Crystal; Symmetry; System; Method; Workfunction [eV]
MoIr; P4/mmm; (110) surface, 9.7 Å film; LDA; 4.94